First-principles data

| Crystal | Space group | Case | Functional | Result |
|---|---|---|---|---|
| Al2Bi2SrO7 | R32 | - | PBEsol | mean electron mass 0.87 electron masses |
| VSbO5 | C2/c | - | HSE06 | volume 14.4 Å³ per atom |
| RuLiCl6 | P-1 | - | r2SCAN | elastic Debye temperature 232.1 K |
| AuMoNb2 | Fm-3m | - | PBEsol+SOC | density of states within about 0.2 eV of the Fermi level 0.972 states/eV per atom; mean Fermi velocity 3.232 10⁵ m/s |
| BaSeO4 | I41/amd | same cell size and shape as SrSeO4 | PBEsol | calculated smallest direct gap 4.306 eV |
| HfNi6Sn | P-6m2 | - | r²SCAN+rVV10 | energy of formation -0.28 eV per atom |
| Li4AgNI2 | Immm | - | r2SCAN | volume 21.3 Å³ per atom |
| BiPbAu | P3m1 | same cell size and shape as AuSnBi | PBEsol | mean distance to the nearest neighbour 2.813 Å; mean distance from the Pb site to its 3 nearest neighbours 2.836 Å |